First-principles data

| crystal | space group | system | method | remark | result | lab value |
|---|---|---|---|---|---|---|
| IrCo6 | C2/m | (100) surface, 12.4 Å film | GGA-PBE | - | WF 4.3 eV | - |
| HgZnSSe | Pmm2 | Cl substituting for Se, 1 in 8 | GGA-PBEsol | doubtful | substitution energy 0.1 eV | - |
| In4AlSb5 | Imm2 | (100)-oriented surface, 9.1 Å film | GGA-PBEsol | - | mean nearest-neighbor separation 2.756 angstrom; slab thickness d between the centres of the outermost atoms 7.624 angstrom; separation of the closest pair of atoms 2.656 angstrom | - |
| rutile SnO2 | - | (110)-oriented surface, 13.5 Å film | r²SCAN | - | E_vac − E_VBM 7.8 eV | SnO2 (P42/mnm): ionisation energy 7.9 eV |
| V2ZnAl | P4/mmm | (110) surface, 5.5 Å film | GGA-PBE | - | WF 3.7 eV | - |
| NiAl5 | C2/m | (100)-oriented surface, 13.3 Å film | GGA-PBEsol | - | WF 4.2 eV | - |
| In5P2AsSb2 | R3m | (11-20)-oriented surface, 8.7 Å film | GGA-PBEsol | - | surface energy 0.5 J m⁻² | - |
| Mg3Al2Cd2 | Cm | - | DFT-LDA | - | density ρ 4.338 g/cm³; mean nearest-neighbor separation 2.939 angstrom; cell parameter a 9.659 angstrom; cell parameter along the b axis 3.069 angstrom; unit-cell parameter c 9.110 angstrom; β (conventional cell) 94.36 ° | - |
| SnPtS4 | P2/m | 2D sheet, 2 layers | HSE06@PBE | - | calculated smallest valence-to-conduction band gap at the same k-point 2.206 eV | - |
| WMoS3Te | Pmn21 | sheet, 2 layers | PBE+D3(BJ) | doubtful | CBM depth below vacuum 5.2 eV | - |
| NbSi2 | P3_212 | neutral nitrogen interstitial defect (N_i), 27-atom cell, Nb-rich | PET-OMat-S (machine-learned potential) | - | formation energy 1.9 eV | - |
| Y2BiO2 | I4/mmm | (100)-oriented surface, 7.8 Å film | SevenNet-0 (machine-learned potential) | - | surface energy 0.7 J m⁻² | - |
| MgSnO2 | P2_1/m | (010)-oriented surface, 7.1 Å film | GGA-PBEsol | - | mean nearest-neighbor separation 2.023 angstrom; slab thickness d between the centres of the outermost atoms 5.303 angstrom; separation of the closest pair of atoms 1.966 angstrom | - |
| CuO | P4_2/mmc | (101)-oriented surface, 12.6 Å film | r²SCAN | - | average DOS within approximately ±0.2 eV of the Fermi level 0.569 states/eV per atom | - |
| KAgO | I4/mmm | cobalt substitutional on silver (Co_Ag), 1 in 12 | GGA-PBE | - | net spin magnetization integrated over the cell 2 μB; maximum site-projected spin moment 1.760 μB | - |
| WMo2 | Fmmm | (001)-oriented surface, 20.0 Å film | GGA-PBEsol | - | mean nearest-neighbor separation 2.683 angstrom; slab thickness d between the centres of the outermost atoms 17.59 angstrom; separation of the closest pair of atoms 2.644 angstrom | - |
| HfOTe | P3m1 | (11-20)-oriented surface, 3.5 Å film | GGA-PBEsol | - | calculated smallest valence-to-conduction band gap at the same k-point 2.088 eV | - |
| InBP2 | R3m | (11-20) surface, 5.4 Å film | DFT-LDA | - | E_vac − E_VBM 4.5 eV | - |
| WMo3N2 | Imm2 | (100)-oriented surface, 4.2 Å film | GGA-PBEsol | - | surface energy 2.3 J m⁻² | - |
| In6Te2SSe3 | - | 2D sheet | GGA-PBE | doubtful | CBM depth below vacuum 4.3 eV | - |
| Al2PSb | R3m | - | GGA-PBE | - | average volume per atom 25 Å3/atom | - |
| GaAlP2 | P3m1 | (11-20) surface, 11.5 Å film | CHGNet 0.3.0 (machine-learned potential) | - | surface energy 0.4 J m⁻² | - |
| BN | - | silicon substitutional on boron (Si_B) in a sheet, 11.1% Si | DFT-LDA | - | E_vac − E_VBM 4.6 eV | - |
| orthorhombic ZnSiN2 | Pna2_1 | (100)-oriented surface, 13.1 Å film | DFT-LDA | - | CBM depth below vacuum 3.4 eV | - |
| HfTiO4 | Pmma | (100)-oriented surface, 3.9 Å film | GGA-PBE | - | E_vac − E_VBM 7.1 eV | - |
| AlTaN2O | Cc | (010)-oriented surface, 6.1 Å film | r²SCAN | doubtful: it includes the strain energy of another functional's geometry | surface energy 1.7 J m⁻² | - |
| In3Al3SbP2As3 | P31m | - | r2SCAN+D3(BJ) | - | calculated band gap Eg 1.3 eV | - |
| Ca2Au2Pb | P4/mbm | (100)-oriented surface, 7.9 Å film | r²SCAN | - | calculated band gap Eg 0.0 eV | - |
| Pb2TiNbO6 | P4/mmm | neutral O vacancy (next to 2 Nb), 30-atom cell | GGA-PBEsol | - | average DOS within approximately ±0.4 eV of the Fermi level 0.289 states/eV per atom | - |
| ScInTa2O8 | P2 | - | RPBE | - | calculated band gap Eg 3.6 eV | - |
| HfZrCN | P3m1 | (11-20)-oriented surface, 9.6 Å film | GGA-PBE | - | surface energy 2.7 J m⁻² | - |
| W3MoSi8 | P2/m | neutral tungsten-on-silicon antisite defect (W_Si) (site 3 of 4), 24-atom cell, from the pure elements | GGA-PBEsol | - | formation energy 4.0 eV | - |